* NaOs2O2Br6 (#71): optB86b-vdW crystallographic density D_x 5.98 g/cm³, energy above the lowest-energy combination of other phases -5 meV atom⁻¹, DOS at the Fermi level 0.61 per eV per atom